According to MVS, a Te<sub>Se</sub> center in Ti<sub>5</sub>Se<sub>4</sub> in No. 87 (1 in 12) has a DOS within ~0.4 eV of E<sub>F</sub> of 0.762 states/eV per atom.
According to DFT-HSE06, SrPdAg<sub>4</sub> in No. 187 has a DOS within ~0.4 eV of E<sub>F</sub> of 0.250 states/eV per atom.